Calculated properties

C54 TiSi<sub>2</sub> (space group #70), (0 0 1) facet, 8.6 Å thick film; DFT-PBE; mean nearest-neighbour distance 2.507 Å; film thickness measured between the outermost atomic centers 6.426 Å; shortest interatomic distance 2.479 Å
WTiC2 (space group R-3m), (10-10) surface, 4.4 Å film; DFT-PBE; mean nearest-neighbour distance 1.999 Å; film thickness measured between the outermost atomic centers 3.385 Å; shortest interatomic distance 1.911 Å
ε-FeSi-type NiSi, (0 0 1) facet, 6.7 Å thick film; DFT-PBEsol; mean nearest-neighbour distance 2.299 Å; film thickness measured between the outermost atomic centers 5.303 Å; shortest interatomic distance 2.267 Å
orthorhombic WMo<sub>2</sub> (space group #63), (0 0 1) facet, 6.7 Å thick film; DFT-PBEsol; mean nearest-neighbour distance 2.654 Å; film thickness measured between the outermost atomic centers 4.289 Å; shortest interatomic distance 2.651 Å
rhombohedral TiNbC<sub>2</sub> (space group #166), (11-20) facet, 9.3 Å thick film; DFT-r2SCAN; mean nearest-neighbour distance 2.118 Å; film thickness measured between the outermost atomic centers 7.743 Å; shortest interatomic distance 2.036 Å
NbPt2 (space group Immm), (010) surface, 9.9 Å film; DFT-PBE; mean nearest-neighbour distance 2.766 Å; film thickness measured between the outermost atomic centers 7.966 Å; shortest interatomic distance 2.725 Å
monoclinic Ta<sub>2</sub>W<sub>2</sub>Mo<sub>3</sub> (space group #12), (1 1 0) facet, 4.4 Å thick film; DFT-r2SCAN; mean nearest-neighbour distance 2.520 Å; film thickness measured between the outermost atomic centers 3.028 Å; shortest interatomic distance 2.460 Å
tetragonal PdAu<sub>3</sub> (space group #139), (1 0 0) facet, 4.1 Å thick film; DFT-PBEsol; mean nearest-neighbour distance 2.765 Å; film thickness measured between the outermost atomic centers 2.101 Å; shortest interatomic distance 2.756 Å
anti-CdCl2-type Cs<sub>2</sub>O, (11-20) facet, 8.3 Å thick film; DFT-r2SCAN; mean nearest-neighbour distance 2.671 Å; film thickness measured between the outermost atomic centers 6.735 Å; shortest interatomic distance 2.612 Å
Pd2In3 (space group P-3m1), (0001) surface, 11.3 Å film; DFT-PBE; mean nearest-neighbour distance 2.785 Å; film thickness measured between the outermost atomic centers 9.589 Å; shortest interatomic distance 2.752 Å
Na6SbBi (space group P-6m2), (11-20) surface, 5.4 Å film; DFT-PBEsol; mean nearest-neighbour distance 3.066 Å; film thickness measured between the outermost atomic centers 3.312 Å; shortest interatomic distance 2.983 Å
orthorhombic RuAsP (space group #31), (1 0 0) facet, 7.3 Å thick film; DFT-PBEsol; mean nearest-neighbour distance 2.309 Å; film thickness measured between the outermost atomic centers 5.792 Å; shortest interatomic distance 2.249 Å
monoclinic PbSeO<sub>3</sub> (space group #11), nanosheet, number of layers: 3; rVV10; mean nearest-neighbour distance 1.880 Å; z<sub>max</sub> − z<sub>min</sub> of the atomic positions 11.55 Å; mean spacing of neighbouring layers 4.209 Å
orthorhombic SnO (space group #31), nanosheet, number of layers: 3; rVV10; mean nearest-neighbour distance 2.166 Å; z<sub>max</sub> − z<sub>min</sub> of the atomic positions 14.52 Å; mean spacing of neighbouring layers 5.911 Å
W, thin (110)-oriented layer, thickness of about 11 Å, with substitution of the outermost W by Nb; DFT-PBE; mean nearest-neighbour distance 2.752 Å; z<sub>max</sub> − z<sub>min</sub> of the atomic positions 9.060 Å; first-neighbor distance from a substitutional site to the film's host atoms 2.787 Å
TaMoS4 (space group Cm), sheet, 1 layer; PBE+D3(BJ); mean nearest-neighbour distance 2.426 Å; z<sub>max</sub> − z<sub>min</sub> of the atomic positions 3.131 Å; a-axis length 3.246 Å; length of lattice vector b 5.626 Å
hexagonal CaFCl (space group #194), (11-20) facet, 5.9 Å thick film; DFT-PBE; mean nearest-neighbour distance 2.381 Å; film thickness measured between the outermost atomic centers 4.670 Å; shortest interatomic distance 2.137 Å
tetragonal HfTiO<sub>4</sub> (space group #119), (1 0 0) facet, 3.9 Å thick film; DFT (LDA); mean nearest-neighbour distance 1.879 Å; film thickness measured between the outermost atomic centers 3.150 Å; shortest interatomic distance 1.769 Å
FeB-type TiSi, (1 0 0) facet, 9.8 Å thick film; DFT-PBE; mean nearest-neighbour distance 2.463 Å; film thickness measured between the outermost atomic centers 8.153 Å; shortest interatomic distance 2.385 Å
Ge3SSeTe (space group Cm), (010) surface, 4.0 Å film; DFT-PBE; mean nearest-neighbour distance 2.546 Å; film thickness measured between the outermost atomic centers 2.183 Å; shortest interatomic distance 2.437 Å
wolframite-type NiWO<sub>4</sub>, (0 0 1) facet, 7.3 Å thick film; DFT-PBEsol (remark: not the ground state); mean nearest-neighbour distance 1.843 Å; film thickness measured between the outermost atomic centers 6.542 Å; shortest interatomic distance 1.768 Å
orthorhombic MoGeSi (space group #63), (0 0 1) facet, 7.0 Å thick film; DFT-PBE; mean nearest-neighbour distance 2.569 Å; film thickness measured between the outermost atomic centers 5.048 Å; shortest interatomic distance 2.519 Å
tetragonal YCuCoP<sub>2</sub> (space group #119), (1 0 0) facet, 5.8 Å thick film; DFT-PBE; mean nearest-neighbour distance 2.375 Å; film thickness measured between the outermost atomic centers 4.208 Å; shortest interatomic distance 2.212 Å
rhombohedral Cd<sub>2</sub>HgZn<sub>2</sub>S<sub>5</sub> (space group #160), (11-20) facet, 4.1 Å thick film; DFT-PBE; mean nearest-neighbour distance 2.379 Å; film thickness measured between the outermost atomic centers 2.628 Å; shortest interatomic distance 2.266 Å
SrTe, thin (001)-oriented layer, thickness of about 13 Å, with substitution of the outermost Sr by Sn; DFT-r2SCAN; mean nearest-neighbour distance 3.113 Å; z<sub>max</sub> − z<sub>min</sub> of the atomic positions 9.886 Å; first-neighbor distance from a substitutional site to the film's host atoms 3.033 Å
Al1 Ga2 In1 P4 (010) (space group Cm), thickness t = 7.9 Å; DFT-PBE; mean nearest-neighbour distance 2.372 Å; film thickness measured between the outermost atomic centers 6.582 Å; shortest interatomic distance 2.320 Å
tetragonal HfZrGe<sub>2</sub>O<sub>8</sub> (space group #82); DFT-PBEsol; mean nearest-neighbour distance 1.838 Å; average distance from Zr to its 8 nearest neighbors 2.196 Å
orthorhombic PtNiSi<sub>2</sub> (space group #26), (0 1 0) facet, 5.8 Å thick film; DFT-r2SCAN; mean nearest-neighbour distance 2.299 Å; film thickness measured between the outermost atomic centers 4.538 Å; shortest interatomic distance 2.270 Å
orthorhombic HgLiTe (space group #62), (1 0 0) facet, 11.8 Å thick film; DFT-PBEsol (remark: doubtful: the cells may differ in a second way, such as a distortion that only some of them made, so their differences needn't come from the stated change); mean nearest-neighbour distance 2.791 Å; film thickness measured between the outermost atomic centers 12.02 Å; shortest interatomic distance 2.713 Å
orthorhombic Cs<sub>2</sub>Au<sub>2</sub>Br<sub>3</sub>Cl<sub>3</sub> (space group #42), (1 1 0) facet, 8.0 Å thick film; DFT-PBE (remark: doubtful: the k-mesh, or the interpolation on it, may be too coarse); mean nearest-neighbour distance 2.647 Å; shortest interatomic distance 2.329 Å
MgO, (1 1 0) facet, 4.5 Å thick film; DFT-PBEsol; mean nearest-neighbour distance 2.058 Å; film thickness measured between the outermost atomic centers 2.900 Å; shortest interatomic distance 2.037 Å
tetragonal TiTaNb<sub>2</sub>C<sub>4</sub> (space group #99), (1 1 0) facet, 4.4 Å thick film; DFT-r2SCAN; mean nearest-neighbour distance 2.131 Å; film thickness measured between the outermost atomic centers 2.338 Å; shortest interatomic distance 2.080 Å